Computed values

Task: estimate the r2SCAN meta-GGA result for Pb2LaBiO6 (C2/m) (remark: doubtful).
Answer: hole conductivity effective mass (directional harmonic mean) 1.530 mₑ

Q: What does DFT-LDA give for PbBeZn2S4 (P3m1) (remark: doubtful: the gap is so narrow that the bands may be inverted)?
A: The hole conductivity effective mass (directional harmonic mean) is 0.519 mₑ.